Within DFT (PBEsol), randomly placed S atoms on Al sites in NiAl (Pm-3m) (2.8 per 100 lattice sites, or 6% of the Al sites) is found to have a typical S–S NN distance of 4.38 angstrom, a typical shortest S–Al distance for each S atom of 2.77 angstrom, a typical shortest S–Ni distance for each S atom of 2.30 angstrom, a typical Al–Al NN distance of 2.84 angstrom, a typical shortest Al–Ni distance for each Al atom of 2.47 angstrom and a typical Ni–Ni NN distance of 2.84 angstrom.